formula; space group; system; theory; result
HfTa2Si2; P4/mbm; -; TM; density of states within about 0.4 eV of the Fermi level 0.285 states/eV per atom
monoclinic indium gallium aluminum antimonide InGa₄AlSb₆; Cm, no. 8; (010) facet, 13.1 Å film; HSE06; calculated band gap 1.3 eV
LaScZn4; F-43m; neutral Sc-on-La antisite, 24-atom cell, from the pure elements; r2SCAN+SOC; defect formation energy 0.0 eV
orthorhombic C1 N4 Zr5; Immm, no. 71; (010) facet, 6.9 Å film; r2SCAN+D3(BJ)-ATM; surface energy 1.8 J/m2